Calculated properties

H/Ge(100), coverage 7.8 H nm⁻², adsorbed on the clean p(2×2) buckled-dimer reconstruction, reaction H(g) → H(surface), periodic surface cell, 1.28 nm² in area by HSE06//r2SCAN+rVV10 (remark: r2SCAN+rVV10 missed its lab check on metals; a rebuilt layer, which a real surface needn't reach) → mean reaction energy between zero coverage and this coverage -2.78 eV
aminated monoclinic HfO2(001), with 3.8 bridging NH2 and 3.8 bridging OH per nm², after adsorbing 1.9 HCl per nm², reaction HCl(g) → HCl(surface, split or whole), 1.05 nm² cell by RPBE//r2SCAN+rVV10 (remark: not checked against measurements; a rebuilt layer, which a real surface needn't reach; the starting surface has a lower form) → mean reaction energy between zero coverage and this coverage -1.59 eV, mean differential reaction energy over the coverage step from 0.9 per nm² to this coverage -1.36 eV
rearranged configuration of a-Si3N4 with surface NH2 and NH after Cl-for-NH2 substitution at 0.9 nm⁻², reaction NH2(surface) + HCl(g) → Cl(surface) + NH3(g), periodic surface cell, 1.16 nm² in area by RPBE//r2SCAN+rVV10 (remark: not checked against measurements; its edge-sharing tetrahedra may be unusually reactive; one patch of a glass that a learned potential made) → mean reaction energy between zero coverage and this coverage -0.60 eV
F-covered Mo(110) at a coverage of 1.2 F atoms/nm², starting from the clean surface, reaction F(g) → F(surface), periodic surface cell, 0.84 nm² in area by rev-vdW-DF2//r2SCAN+rVV10 (remark: r2SCAN+rVV10 missed its lab check) → mean reaction energy between zero coverage and this coverage -5.19 eV
(101) surface of α-cristobalite SiO2 with 4.9 single silanols per nm², after replacing 3.7 OH per nm² with Cl, reaction OH(surface) + HCl(g) → Cl(surface) + H2O(g), periodic surface cell, 1.63 nm² in area by RPBE//r2SCAN+rVV10 (remark: not checked against measurements) → mean reaction energy between zero coverage and this coverage 0.15 eV, mean differential reaction energy over the coverage step from 2.5 per nm² to this coverage 0.18 eV
4H-SiC(0001), with one H on each top Si atom, after adsorbing 1.0 HF per nm², reaction HF(g) → HF(surface, split or whole), periodic surface cell, 0.98 nm² in area by RPA@PBEsol//r2SCAN+rVV10 (remark: r2SCAN+rVV10 missed its lab check on metals; a rebuilt layer, which a real surface needn't reach; on the hexagonally stacked one of this polytype's two terraces) → mean reaction energy between zero coverage and this coverage 0.21 eV
Si0.5Ge0.5(100)-(2×1), with one H on each dimer atom, after adsorbing 3.3 HF per nm², reaction HF(g) → HF(surface, split or whole), 1.23 nm² cell by rev-vdW-DF2//r2SCAN+rVV10 (remark: r2SCAN+rVV10 missed its lab check on metals; a rebuilt layer, which a real surface needn't reach; one random arrangement of the alloy) → mean reaction energy between zero coverage and this coverage -1.18 eV, mean differential reaction energy over the coverage step from 2.4 per nm² to this coverage -0.86 eV
H-adsorbed TiN(100) (θ = 11.2 H/nm², initially adsorbate-free surface), reaction H(g) → H(surface), periodic surface cell, 0.71 nm² in area by rev-vdW-DF2//r2SCAN+rVV10 (remark: not checked against measurements; a rebuilt layer, which a real surface needn't reach) → mean reaction energy between zero coverage and this coverage -2.35 eV
H-covered W(110) at a coverage of 3.5 H atoms/nm², starting from the clean surface, reaction H(g) → H(surface), periodic surface cell, 0.85 nm² in area by rev-vdW-DF2//r2SCAN+rVV10 (remark: r2SCAN+rVV10 missed its lab check) → mean reaction energy between zero coverage and this coverage -3.17 eV
Cl-covered Cu(100) at a coverage of 15.8 Cl atoms/nm², starting from the clean surface, reaction 1/2 Cl2(g) → Cl(surface), periodic surface cell, 1.01 nm² in area by r2SCAN+rVV10 (remark: this method missed its lab check; a rebuilt layer, which a real surface needn't reach) → mean reaction energy between zero coverage and this coverage -1.65 eV, mean differential reaction energy over the coverage step from 11.8 per nm² to this coverage -1.00 eV
InGaZnO4 (amorphous, initially bare) after 2-for-1 substitution of Br for O at 1.7 O sites per square nanometer, reaction O(surface) + 2 HBr(g) → 2 Br(surface) + H2O(g), periodic surface cell, 1.16 nm² in area by RPBE//r2SCAN+rVV10 (remark: not checked against measurements; one patch of a glass that a learned potential made) → mean reaction energy between zero coverage and this coverage -2.35 eV, mean differential reaction energy over the coverage step from 0.9 per nm² to this coverage -2.13 eV
initially bare Ru(0001), after adsorbing 1.3 Br per nm², reaction 1/2 Br2(g) → Br(surface), 0.76 nm² cell by rev-vdW-DF2//r2SCAN+rVV10 (remark: r2SCAN+rVV10 missed its lab check) → mean reaction energy between zero coverage and this coverage -2.47 eV
OH-terminated β-Ga2O3(010) (5.8 terminal and 5.8 bridging groups per nm²) after exchange of 0.7 OH groups per nm² for chlorine, reaction OH(surface) + HCl(g) → Cl(surface) + H2O(g), periodic surface cell, 1.37 nm² in area by RPBE//r2SCAN+rVV10 (remark: not checked against measurements) → mean reaction energy between zero coverage and this coverage -0.55 eV
Cl/Si(100), coverage 5.1 Cl nm⁻², adsorbed on the clean p(2×2) buckled-dimer reconstruction, reaction 1/2 Cl2(g) → Cl(surface), periodic surface cell, 1.18 nm² in area by HSE06//r2SCAN+rVV10 (remark: r2SCAN+rVV10 missed its lab check on metals) → mean reaction energy between zero coverage and this coverage -2.67 eV, mean differential reaction energy over the coverage step from 3.4 per nm² to this coverage -2.68 eV
F-adsorbed NiAl(110) (θ = 13.0 F/nm², initially adsorbate-free surface), reaction HF(g) → F(surface) + 1/2 H2(g), periodic surface cell, 0.92 nm² in area by rev-vdW-DF2//r2SCAN+rVV10 (remark: r2SCAN+rVV10 missed its lab check; a rebuilt layer, which a real surface needn't reach) → mean reaction energy between zero coverage and this coverage -1.56 eV
H adsorbed on clean diamond C(100)-2×1 with unbuckled dimers, 15.8 atoms/nm², reaction H(g) → H(surface), periodic surface cell, 1.01 nm² in area by RPBE//r2SCAN+rVV10 (remark: r2SCAN+rVV10 missed its lab check on metals; r2SCAN+rVV10's magnetism here may be an artefact) → mean reaction energy between zero coverage and this coverage -4.08 eV